ZrMn₂B₂(100) (No. 139), thickness t = 6.7 Å by DFT (r2SCAN) => average nearest-neighbor distance 2.066 Å, distance between the top and bottom atomic planes of the slab 5.503 Å, shortest interatomic distance d_min 1.676 Å
YAgS₂(001) (No. 113), thickness t = 8.2 Å by hybrid DFT (HSE06) => average nearest-neighbor distance 2.598 Å, distance between the top and bottom atomic planes of the slab 6.389 Å, shortest interatomic distance d_min 2.580 Å
Fr₂TlRhF₆(110) (No. 225), thickness t = 13.1 Å by hybrid DFT (HSE06) => average nearest-neighbor distance 2.254 Å, distance between the top and bottom atomic planes of the slab 12.10 Å, shortest interatomic distance d_min 1.950 Å
Sr4ZnIn (P4/mmm), (110) surface, 11.2 Å film by DFT (r2SCAN) => average nearest-neighbor distance 3.335 Å, distance between the top and bottom atomic planes of the slab 8.730 Å, shortest interatomic distance d_min 3.223 Å
Ca₃Ag₂Zn(101) (No. 123), thickness t = 3.4 Å by DFT (r2SCAN) => average nearest-neighbor distance 3.049 Å, distance between the top and bottom atomic planes of the slab 3.285 Å, shortest interatomic distance d_min 2.995 Å
AuCu5 (P-62m), (10-10) surface, 15.6 Å film by DFT (r2SCAN) => average nearest-neighbor distance 2.521 Å, distance between the top and bottom atomic planes of the slab 14.15 Å, shortest interatomic distance d_min 2.416 Å
VCo₄Ga₃(100) (No. 139), thickness t = 10.0 Å by DFT-PBEsol => average nearest-neighbor distance 2.391 Å, distance between the top and bottom atomic planes of the slab 8.563 Å, shortest interatomic distance d_min 2.287 Å
strontium metatantalate (SrTa₂O₆) (No. 162), (11-20) facet, thickness t = 10.6 Å by hybrid DFT (HSE06) => average nearest-neighbor distance 1.971 Å, distance between the top and bottom atomic planes of the slab 9.723 Å, shortest interatomic distance d_min 1.774 Å
InAl₈(100) (No. 139), thickness t = 4.4 Å by DFT-PBEsol => average nearest-neighbor distance 2.779 Å, distance between the top and bottom atomic planes of the slab 2.874 Å, shortest interatomic distance d_min 2.748 Å
YbZnPb, (10-10) thin film, roughly 8 Å in thickness, outermost Zn sites occupied by Li by DFT-PBEsol => average nearest-neighbor distance 2.925 Å, distance between the outermost atomic planes 7.564 Å, nearest-neighbour separation between a substitutional atom and the host film 2.921 Å
RbTlAu₂I₄(010) (No. 23), thickness t = 12.8 Å by DFT (r2SCAN) => average nearest-neighbor distance 2.845 Å, distance between the top and bottom atomic planes of the slab 12.11 Å, shortest interatomic distance d_min 2.574 Å
LaCoGeN(100) (No. 129), thickness t = 3.8 Å by DFT (r2SCAN) => average nearest-neighbor distance 2.145 Å, distance between the top and bottom atomic planes of the slab 2.522 Å, shortest interatomic distance d_min 1.958 Å
NbRhSb (F-43m), (110) surface, 8.7 Å film by DFT (r2SCAN) => average nearest-neighbor distance 2.581 Å, distance between the top and bottom atomic planes of the slab 6.994 Å, shortest interatomic distance d_min 2.475 Å
ScAsTe, (010) thin film, film thickness ~8 Å, plane indexed on the ordered lattice, Sb replacing the outermost As atoms by DFT-PBEsol => average nearest-neighbor distance 2.777 Å, distance between the outermost atomic planes 6.362 Å, nearest-neighbour separation between a substitutional atom and the host film 2.712 Å
PdNi, (001) thin film, parent-cubic {311} orientation, thickness of about 9 Å, with replacement of the outermost palladium by platinum by DFT-PBEsol => average nearest-neighbor distance 2.500 Å, distance between the outermost atomic planes 7.050 Å, nearest-neighbour separation between a substitutional atom and the host film 2.490 Å
Ti2Te3 (C2/m), (010) surface, 3.7 Å film by DFT (r2SCAN) => average nearest-neighbor distance 2.639 Å, distance between the top and bottom atomic planes of the slab 5.045 Å, shortest interatomic distance d_min 2.583 Å
Ba₂As(100) (No. 139), thickness t = 4.9 Å by DFT-PBEsol => average nearest-neighbor distance 3.242 Å, distance between the top and bottom atomic planes of the slab 4.894 Å, shortest interatomic distance d_min 3.203 Å
SrIrRh₂Ga₄(10-10) (No. 166), thickness t = 4.8 Å by DFT (r2SCAN) => average nearest-neighbor distance 2.548 Å, distance between the top and bottom atomic planes of the slab 5.312 Å, shortest interatomic distance d_min 2.415 Å
MgCd2Hg2Te5 (R3m), (11-20) surface, 9.2 Å film by hybrid DFT (HSE06) => average nearest-neighbor distance 2.773 Å, distance between the top and bottom atomic planes of the slab 7.487 Å, shortest interatomic distance d_min 2.744 Å
Mg2PtAl (P63/mmc), (11-20) surface, 10.9 Å film by DFT (r2SCAN) => average nearest-neighbor distance 2.628 Å, distance between the top and bottom atomic planes of the slab 8.954 Å, shortest interatomic distance d_min 2.382 Å
Sr3MnN3 (P63/m), (0001) surface, 10.4 Å film by DFT-PBEsol => average nearest-neighbor distance 2.084 Å, distance between the top and bottom atomic planes of the slab 7.747 Å, shortest interatomic distance d_min 1.679 Å
CaBiO₂I(110) (No. 63), thickness t = 10.5 Å by hybrid DFT (HSE06) => average nearest-neighbor distance 2.400 Å, distance between the top and bottom atomic planes of the slab 9.476 Å, shortest interatomic distance d_min 2.137 Å
Hf4Sb2AsP, (11-20) film, about 8 Å thick, with Bi for the outermost P by DFT-PBEsol => average nearest-neighbor distance 2.623 Å, distance between the outermost atomic planes 7.062 Å, nearest-neighbour separation between a substitutional atom and the host film 2.880 Å
cobalt(II) pyrovanadate (Co₂V₂O₇) (No. 12), (010) facet, thickness t = 4.2 Å by hybrid DFT (HSE06) => average nearest-neighbor distance 1.751 Å, distance between the top and bottom atomic planes of the slab 2.779 Å, shortest interatomic distance d_min 1.676 Å